Simulation summary

LDA predicts that a (100)-oriented Mg2Zn2Al surface in P4/mbm, #127 (9.9 Å film) has a workfunction of 3.80 eV.
vdW-DF-cx gives Sn6Ge14As in Cm, #8 (middle pair) an average DOS within approximately ±0.4 eV of the Fermi level of 0.221 states/eV per atom.
BEEF-vdW gives a (10-10)-oriented GdPdIn surface in P-62m, #189 (6.6 Å film) (remark: doubtful: it includes the strain energy of another functional's geometry) a specific surface energy of 1.18 J/m².
LDA gives a (001)-oriented orthorhombic perovskite calcium iridate surface (7.9 Å film) a workfunction of 4.55 eV.